## Cs2 F6 Hg1 Ti1 in Fm-3m, no. 225
r²SCAN+U results
net magnetization: 0.00 Bohr magnetons per atom

## ThGeTe in P4/nmm
PBE results
net magnetization: 0.00 Bohr magnetons per atom

## As2 Na2 Sr1 in I4/mmm, no. 139
HSEsol results
net magnetization: 0.00 Bohr magnetons per atom

## CuBrCl in Cmc21
r²SCAN+D4 results
net magnetization: 0.00 Bohr magnetons per atom

## cesium molybdate in Cmcm, no. 63
PBE results
net magnetization: 0.00 Bohr magnetons per atom

## Ba2 Cr2 Fe4 O11 in R-3c, no. 167
r²SCAN+U results
net magnetization: 0.00 Bohr magnetons per atom

## Y2(OH)3F3 in P-6
r²SCAN+rVV10 results
net magnetization: 0.00 Bohr magnetons per atom

## H9 K3 Mn2 Os1 in P63/mmc, no. 194
r²SCAN+rVV10 results
net magnetization: 0.00 Bohr magnetons per atom

## ZrTiPt2Si2 in Pmn21
r²SCAN results
net magnetization: 0.00 Bohr magnetons per atom

## Cu1 Mn1 P1 in P4/nmm, no. 129
r²SCAN results
net magnetization: 0.00 Bohr magnetons per atom

## B2 H14 N2 Zn2 in Cm, no. 8
PBE results
net magnetization: 0.00 Bohr magnetons per atom

## fluorosilane in Cmc21, no. 36
r²SCAN+D4 results
net magnetization: 0.00 Bohr magnetons per atom